First-principles data

r2SCAN run on MgSc2O4 (space group Pbam) finished: rigidity modulus = 84 GPa, E-modulus = 217 GPa
r2SCAN+U run on Ni3MoO6 (space group P-1, #2) finished: formation enthalpy = -1.5 eV per atom
r2SCAN+rVV10 run on monoclinic zinc diarsenide, no spin finished: ρ = 5.19 g/cm³, crystal binding energy relative to isolated atoms = 2.80 eV per atom; vs measured: ZnAs2 (P21/c): density = 5.08 g/cm³
r2SCAN+U run on MnFe6In3GaTiO18 (space group Pnn2, #34) finished: energy gain of the most stable spin configuration, collinear or otherwise, over ferromagnetic alignment = 213 meV per magnetic atom
r2SCAN+rVV10 run on ZrO2 (space group P21/m), no spin finished: calculated E_gap = 4.8 eV; vs measured: ZrO2 (phase not stated): band gap = 5.8 eV (gate oxide)
r2SCAN run on BaRuF5 (space group P212121, #19) finished: formation enthalpy = -2.9 eV per atom
r2SCAN+rVV10 run on Nb2SiO7 (space group P42/mcm, #132) finished: volume per atom = 20 Å³/atom
r2SCAN+rVV10 run on Te2Se4 (space group C2/m) finished: volume per atom = 30 Å³/atom
r2SCAN run on pyrite-type iridium dinitride finished: net magnetization = 0.0 μ_B/atom
r2SCAN run on TlRuO4 (space group Imma, #74) finished: volume per atom = 13 Å³/atom
r2SCAN+U run on Li2FeF4 (space group Pbam, #55) finished: rigidity modulus = 26 GPa, E-modulus = 70 GPa
r2SCAN+rVV10 run on RbInO2 (space group I-42d) finished: volume per atom = 19 Å³/atom
HSE06 run on GaAlTeSe2 (space group Cc) finished: calculated E_gap = 1.4 eV
r2SCAN run on MnAlB (space group C2/m) finished: net magnetization = 0.0 μ_B/atom
HSE06 run on CaPdF4 (space group I4/mcm, #140) finished: volume per atom = 14 Å³/atom
r2SCAN run on CoPd7Ga4 (space group P21/m) finished: volume per atom = 14 Å³/atom